DFT results

crystal	space group	case	functional	remark	result
Ca₂TaN₃ (010) surface	Cmc2₁	terminated by N over Ca₂Ta, from the bulk band edges	HSE06	-	conduction band minimum below the vacuum level 0.20 eV
rh-In₂O₃	-	Cl on the O site, at the defect's most favorable μ limit	r2SCAN with HSE06 band edges	-	defect formation energy ΔHD,q (q = +1, EF = EV) -1.12 eV; defect formation energy ΔHD,q (q = 0, EF = EV) 1.60 eV
Sr₀.₉Ca₀.₁WO₄	I4₁/a	random substitutional alloy	r2SCAN	-	heat of formation -2.89 eV per atom
Ca₂NF (311) surface	Fd3̄m	terminated by 2 Ca (out of 3 Ca) over NF₃, 3 Ca and Ca and, on the other side, terminated by Ca (out of 3 Ca) over Ca	r2SCAN	-	average surface energy of the two slab faces 1.16 J/m2; isotropic part of the mean tensile surface stress 0.0 N/m
MgHgO₂	R3̄m	Hg antisite on the Mg site	r2SCAN with HSE06 band edges	-	emission FWHM at 300 K for electron capture in charge state +1 0.38 eV
HgGeSe (001) surface	C2/m	terminated by HgSe over Ge	r2SCAN+rVV10	-	isotropic surface stress f (tensile positive) 0.1 N/m
monoclinic Ni₃Se₄ (201̄) surface	-	terminated by Ni over Se	r2SCAN	-	workfunction 5.30 eV
CaBi₂ (110) surface	Cmcm	terminated by Ca over Bi	r2SCAN+rVV10	-	outward displacement of the outermost Ca atoms relative to the slab centre -0.31 Å
YIrO4	P21/c	(10-1) surface, ending in half a plane of O over half a plane of O and O, from the bulk band edges	r2SCAN	-	conduction band minimum below the vacuum level 5.50 eV
alpha-Ga₄GeO₈	-	Ge interstitial	r2SCAN with HSE06 band edges	further charges may be stable	(+4/+2) transition level above the valence band 2.28 eV; (+4/+2) transition level below the conduction band 1.97 eV; (+2/0) transition level above the valence band 3.84 eV; (+2/0) transition level below the conduction band 0.41 eV
AlV₃O₉	C2/c	Mg on the Al site	DD-RSH-CAM	-	(+1/0) donor level above the valence band 1.37 eV; donor ionization energy (+1/0) 4.39 eV; acceptor ionization energy (0/-1) 2.25 eV; (0/-1) acceptor level below the conduction band 3.50 eV
In8SbAs7	F-43m	dilute Al solute	r2SCAN+rVV10	it replaces In	solution energy referenced to the solute chemical potential at saturation 0.09 eV; solute relaxation volume -12.1 Å³ per solute atom